Within TASK, N on O's site near the interface of monoclinic HfO2(001) on amorphous SiO2 (0.5 Å into the monoclinic HfO2 from interface 2, at a site bonded to 2 Hf + 1 Si) (remark: one site in one model; a metastable level in HSE06; involves a charge at which the stack's own anions bond to each other; the same calculation in HSE06 missed its lab check) is found to have a (+2/0) charge transition level above the VBM of monoclinic HfO2 of 0.43 eV.